DFT results

| formula | symmetry | method | ΔH_mix relative to In3PAs2 (Pmm2) and In3PSb2 (Pmm2) [meV per atom] |
|---|---|---|---|
| monoclinic As3In6P2Sb | Pm | r²SCAN | 8.183 |